Computed values

Crystal	Symmetry	Case	Method	Remark	Result
HfO2	Pca21	H migration by the interstitial mechanism, polar orthorhombic, charge +1	r²SCAN	-	E_m along [0 0 1] 0.82 eV; upper limit on E_mig for (0 1 0) in-plane diffusion 0.88 eV; upper bound to the energy barrier for migration in three dimensions 1.48 eV
TiO2	-	Al migration by the interstitial mechanism, rutile, charge +3	HSE	this method missed its lab check	E_m along [0 0 1] 0.32 eV
CaF2	-	Al migration by the vacancy mechanism, fluorite-type, on Ca's site, paired with a vacancy of Ca, charge -1	HSE	this method missed its lab check	ΔE_m for three-dimensional migration 1.54 eV
3C-carborundum	-	nitrogen–vacancy pair moving on the carbon sublattice, charge state +1	r²SCAN	this method missed its lab check	ΔE_m for three-dimensional migration 4.05 eV
θ-aluminum(III) oxide	-	oxygen vacancy migration, charge state +2	RPA+ on r2SCAN's orbitals	not checked against measurements	migration energy for a single jump over the shortest distance (2.54 Å) 1.93 eV
zinc blende gallium(III) antimonide	-	Mg(i) migration, charge state +2	HSE	-	ΔE_m for 3D migration 0.67 eV
zinc blende aluminium arsenide	-	Br(i) migration, charge state +1	RPA+ on r2SCAN's orbitals	not checked against measurements	ΔE_m for three-dimensional migration 1.22 eV
monoclinic zirconium(IV) oxide	-	chlorine–vacancy pair moving on the oxygen sublattice, charge state +1	r²SCAN	At the highest saddle the closed shell isn't the lowest electronic state	migration barrier in the (1 0 0) plane 2.49 eV; upper bound to the energy barrier for migration in three dimensions 2.84 eV
GaN	-	Ge migration by the interstitial mechanism, wurtzite, charge +4	r²SCAN	In r2SCAN a form with the displaced host atom further from the guest, or the host further rearranged, lies up to 0.5 eV below the lowest compact form; this method missed its lab check	migration barrier in the (0 0 1) plane 1.80 eV
La2O3	-	C migration by the interstitial mechanism, hexagonal, charge +4	HSE	The lowest form's or the saddle's largest moves, in the smaller cell and then in HSE06, add up to over 0.8 Å, so HSE06's value is less sure; In earlier runs, with structures that HSE06 relaxed itself, its barrier was 1.57 eV, so r2SCAN's may not suit this or the later methods; this method missed its lab check	migration barrier in the (0 0 1) plane 1.47 eV
zinc blende ZnTe	-	Pd(i) migration, charge state 0	HSE	this method missed its lab check	ΔE_m for three-dimensional migration 0.21 eV
BaSrTi2O6	I4mm	O migration by the vacancy mechanism, charge: -2, path: the easiest	r2SCAN on a learned potential's paths	-	E_mig 0.48 eV
hexagonal boron nitride	-	Ru(i) migration, charge state +2	HSE	-	migration barrier in the (0 0 1) plane 2.79 eV